{"formula": "Ba₃SiI₂", "sg": "Fddd", "xc": "r2SCAN", "shear modulus G [GPa]": 12, "Young modulus [GPa]": 30}
{"formula": "Cu₁₁O₂₆As₆", "sg": "P1̄", "xc": "r²SCAN+U", "shear modulus G [GPa]": 46, "Young modulus [GPa]": 118}